{"formula": "0.25 ML O(fcc)/Ir(111)-(2×2)", "case": "surface Ir atom (bonded to 9 Ir, and to O of the adsorbate; 1.2 Å below the adsorbate-free surface's top heavy atom; one of 2 alike) beside intact adsorbed CF3COOH, coverage = 0.98/nm2", "xc": "r²SCAN+rVV10", "remark": "at best metastable, as a reacted form is lower; a bond of the surface opens", "Ir-Ir bond length (min) [Å]": 2.67, "maximum bond distance r_max(Ir–Ir) [Å]": 2.76, "distance from surface Ir to the bonded O atom of the adsorbate [Å]": 2.02}